DFT-HSE06 gives hydrogen interstitial defect in amorphous In-Ga-Zn oxide of metal composition In:Ga:Zn = 4:1:1 (174-atom supercell, sample 5) (remark: a learned potential made the glass; the activation energy is too high, to judge by measurements) a long-range migration barrier from the lowest-energy site, charge state +1 of 1.25 eV.
r2SCAN+rVV10 gives Si(OEt)4 adsorbed on amorphous Al2O3 with 7.2 F per nm² (molecular adsorption, coverage 0.45 nm⁻²) (remark: not checked against measurements; one small patch, and a learned potential made the glass; the surface is metastable, as it has a lower form) an E_ads (negative for stable adsorption) of -2.25 eV.
RPBE predicts that a Ta monomer on Mo(110) (remark: the same calculation in r2SCAN+rVV10 missed its lab check on metal adatoms) has an energy of adsorption from the free atom (negative for stable adsorption) of -6.384 eV.
transition-state theory on optB88-vdW//r2SCAN+rVV10 gives (cyclopentadienyl)trimethoxohafnium adsorbed on a full inhibitor layer of acetic acid (bound by AcOH + OH* → C2H3O2* + H2O; 3.4 per nm²) on OH-terminated amorphous SiO2 (4.1 OH nm⁻²) (in-plane cell area 1.45 nm², pressure of the gas 10 Pa) (remark: not checked against measurements; one patch of a glass that a learned potential made; the slab has a lower form; with estimated vibrations) a lg θeq for molecular adsorption at 250 °C, with no reactions considered of -9.8.
DFT-r2SCAN gives a Ga atom (neighbours O at 1.85, 1.85, 1.87 and 1.87 Å; nearest metal Ga at 3.03 Å; 3.84 Å from the defect) at interstitial H (charge +1; as a hydroxyl; nearest metals Zn at 2.2 Å, Zn at 2.4 Å, In at 2.5 Å, Ga at 2.7 Å and Ga at 2.8 Å) in InGaZnO4 (amorphous) (remark: not checked against measurements; a learned potential made the glass; without the cell's charged background, about 0.2 eV higher per unit of positive charge; with the core hole its sign may differ) an initial-state contribution to the Ga 1s binding energy shift from the average over Ga atoms in the defect-free film of 0.33 eV and a Ga 1s BE shift (initial state only, same atom, defective minus pristine) of 0.40 eV.
scalar-relativistic r2SCAN gives a free pair of neutral potassium and calcium atoms (in the lowest electronic state located) an excitation energy from the lowest to the next electron configuration found at 2.6 Å of 0.45 eV, an excitation energy from the lowest to the next electron configuration found at 2.8 Å of 0.32 eV, an excitation energy from the lowest to the next electron configuration found at 3 Å of 0.13 eV, an excitation energy from the lowest to the next electron configuration found at 3.25 Å of 0.10 eV, an excitation energy from the lowest to the next electron configuration found at 3.5 Å of 0.28 eV and an excitation energy from the lowest to the next electron configuration found at 3.75 Å of 0.43 eV.
HISS + transition-state theory with a kT/h prefactor gives an O vacancy near the interface of m-HfO2(001) on a-SiO2 (0.8 Å into the monoclinic HfO2 from interface 2, total charge +1, reaction: H in the O vacancy → the vacancy + H on a nearby anion) (remark: one path at one site in one model; not checked against measurements) an order of magnitude, log10(k/s⁻¹), of the forward rate with zero-point vibrational energy correction at 125 °C of -18.6, an order of magnitude, log10(k/s⁻¹), of the forward rate with zero-point vibrational energy correction at 400 °C of -5.5, a log10 of the ZPE-corrected reverse rate constant in s⁻¹ at 125 °C of 8.2 and a log10 of the ZPE-corrected reverse rate constant in s⁻¹ at 400 °C of 10.4.
RPBE ΔSCF on r2SCAN+rVV10 geometries predicts that a surface Co atom (bonded to 4 Si, and to N of the adsorbate; 0.7 Å above the adsorbate-free surface's top heavy atom) beside reacted N2O (split into N2 (on Co) and O (on Si)) on CoSi2(111) (bare, Si-Co-Si termination) (at a coverage of 0.91/nm²) (remark: its lab check passed, but had no case like this; other products may be lower) has a XPS chemical shift of Co 2p3/2 from the substrate component of -0.34 eV.